First-principles data

high quartz (SiO₂) by SCAN+rVV10 → energy relative to the I41/amd structure -45.21 meV/atom